Relaxed structures from a DFT study of a free-standing (100) film of 6 cation layers cut from monoclinic (P21/c) ZrO2; with 3 H2O taken up on each face per 28 Å² cell

They can include metastable forms, forms that only their symmetry keeps from distorting, and reference structures, such as a clean host or a free molecule. Many lattices were held, and may come from another functional. Learned potentials proposed many of the starting structures, and made any amorphous part.

A film (12 H, 30 O and 12 Zr atoms), relaxed in r2SCAN+rVV10:
54
Lattice="5.2336 0 0 0 5.2913 0 0 0 33.7" pbc="T T F"
H 1.832 1.905 7.011
O 1.57 2.827 7.111
H 0.645 2.795 7.434
H 4.099 3.903 8.429
H 3.615 1.429 8.484
H 1.974 3.418 8.641
O 3.432 0.504 8.746
O 4.546 3.082 8.689
H 5.224 0.612 9.037
O 0.698 0.984 9.599
O 1.896 3.643 9.606
Zr 2.438 0.251 10.497
Zr 0.163 2.902 10.537
O 3.876 1.573 11.405
O 3.962 4.224 11.384
O 1.371 1.644 11.901
O 1.248 4.283 11.911
Zr 5.033 0.323 12.781
Zr 2.815 2.966 12.783
O 4.429 2.146 13.801
O 3.431 4.787 13.8
O 0.815 0.263 14.561
O 1.81 2.906 14.565
Zr 0.213 2.085 15.583
Zr 2.409 4.732 15.581
O 3.884 0.736 16.45
O 3.973 3.384 16.451
O 1.357 0.853 16.976
O 1.266 3.5 16.977
Zr 2.829 2.151 17.846
Zr 5.026 4.796 17.845
O 4.426 1.332 18.861
O 3.434 3.977 18.867
O 1.81 2.099 19.625
O 0.814 4.744 19.631
Zr 0.202 1.274 20.643
Zr 2.422 3.927 20.65
O 3.972 2.589 21.526
O 3.874 5.24 21.512
O 1.36 0.037 22.043
O 1.253 2.67 22.022
Zr 2.797 1.375 22.925
Zr 5.067 3.998 22.884
O 3.24 3.361 23.732
O 4.518 0.626 23.843
H 0.035 0.918 24.402
O 1.792 1.234 24.693
H 3.059 3.651 24.654
O 0.532 3.609 24.751
H 1.451 2.112 24.981
H 5.174 3.903 25.456
H 2.639 0.061 25.743
O 3.101 4.588 26.162
H 2.419 4.163 26.689
